Calculated properties

Within ωB97M-V//ωB97X-D3(BJ), gaseous WCp(CO)(NO) (name: carbonyl(cyclopentadienyl)(nitrosyl)tungsten) (remark: a ground state's spin is unsure) is found to have a change in the cation's energy on relaxing from the neutral's geometry of -0.20 eV and a change in the anion's energy on relaxing from the neutral's geometry of -0.26 eV. Within ωB97M-V//ωB97X-D3(BJ), gaseous P(vinyl) (name: vinylphosphorus) is found to have a change in the cation's energy on relaxing from the neutral's geometry (the cation is rearranged) of -0.65 eV. gaseous MoOCl(OH) (name: chloro(hydroxo)oxomolybdenum) was studied in ωB97M-V//ωB97X-D3(BJ), where its change in the cation's energy on relaxing from the neutral's geometry equals -0.39 eV and its change in the anion's energy on relaxing from the neutral's geometry equals -0.19 eV. Within ωB97M-V//ωB97X-D3(BJ), gaseous Au(PF3) (name: (trifluorophosphine)gold) is found to have a change in the cation's energy on relaxing from the neutral's geometry of -0.23 eV and a change in the anion's energy on relaxing from the neutral's geometry of -1.02 eV. gaseous AuH (name: gold monohydride) was studied in ωB97M-V//ωB97X-D3(BJ), where its change in the cation's energy on relaxing from the neutral's geometry equals 0.00 eV and its change in the anion's energy on relaxing from the neutral's geometry equals -0.06 eV. gaseous SnCl2(OH2) (name: aquadichlorotin) was studied in ωB97M-V//ωB97X-D3(BJ), where its change in the cation's energy on relaxing from the neutral's geometry equals -0.60 eV and its change in the anion's energy on relaxing from the neutral's geometry (the anion is in loosely held pieces) equals -1.09 eV. gaseous SiMe2(NEtMe) (name: (ethylmethylamido)dimethylsilicon) was studied in ωB97M-V//ωB97X-D3(BJ), where its change in the cation's energy on relaxing from the neutral's geometry equals -1.07 eV and its change in the anion's energy on relaxing from the neutral's geometry equals -0.63 eV. gaseous AlH(vinyl) (name: hydrido(vinyl)aluminium) was studied in ωB97M-V//ωB97X-D3(BJ), where its change in the cation's energy on relaxing from the neutral's geometry equals -0.84 eV and its change in the anion's energy on relaxing from the neutral's geometry equals -0.38 eV. Within ωB97M-V//ωB97X-D3(BJ), gaseous Mo(NMe2)3 (name: tris(dimethylamido)molybdenum) (remark: a ground state's spin is unsure) is found to have a change in the cation's energy on relaxing from the neutral's geometry of -1.50 eV. Within ωB97M-V//ωB97X-D3(BJ), gaseous ZrF2Cl (name: chlorodifluorozirconium) is found to have a change in the cation's energy on relaxing from the neutral's geometry of -0.26 eV and a change in the anion's energy on relaxing from the neutral's geometry of -0.06 eV. gaseous ReCl4 (name: rhenium tetrachloride) was studied in ωB97M-V//ωB97X-D3(BJ), where its change in the cation's energy on relaxing from the neutral's geometry equals -0.61 eV and its change in the anion's energy on relaxing from the neutral's geometry equals -1.23 eV. gaseous SiClBr3 (name: tribromochlorosilane) was studied in ωB97M-V//ωB97X-D3(BJ), where its change in the cation's energy on relaxing from the neutral's geometry equals -0.53 eV.